First-principles data

Crystal, Space group, System, Theory, Remark, Result
C, Fd-3m, "Pd on C's site, charge -2, spin 1, about C3v symmetry, nucleus: C with 4 C at 1.52 to 1.55 Å, 4.0 Å from the atom with the most spin, mean of 3 alike", HSE06 hybrid DFT, -, A_iso(¹³C) 10.7 MHz; ¹³C anisotropic hyperfine parameter b (A∥ = a + 2b) 0.95 MHz; local spin population from Voronoi analysis 0.016 electrons; Ns↑ − Ns↓ in the atom's PAW sphere 0.003 electrons; p-orbital spin population in the atom's PAW sphere 0.008 electrons
4H-silicon carbide, P63mc, "substitutional Mg impurity at the Si site adjacent to a substitutional Sc impurity at the Si site, 4H polytype, charge 0, spin 3/2, on the hexagonal site of Si and the quasi-cubic site of Si, about Cs symmetry, nucleus: C with 3 Si at 1.85 to 1.86 Å and 1 Mg at 2.11 Å, 3.29 Å from the atom with the most spin, mean of 2 alike", DD-PBE0 on HSE06 geometries, the ground state is unsure, A_iso(¹³C) 10.0 MHz; ¹³C anisotropic hyperfine parameter b (A∥ = a + 2b) 12.3 MHz; local spin population from Voronoi analysis 0.393 electrons